Computed values

HfZrO4 (hafnium zirconate) (space group Pc, #7), H–vacancy defect pair (H_i–V_O), polar orthorhombic phase, Hf and Zr in alternate (001) planes, charge -1, on the O site with 2 Hf at 2.13 to 2.25 Å and 2 Zr at 2.13 to 2.26 Å, atom: Zr with 1 H at 2.08 Å and 6 O at 2.13 to 2.26 Å, 2.0 Å from the defect by PBEsol ΔSCF on r2SCAN geometries (remark: such values missed their lab check, which had only other elements) -> Zr 3d core-level shift relative to the perfect crystal -1.45 eV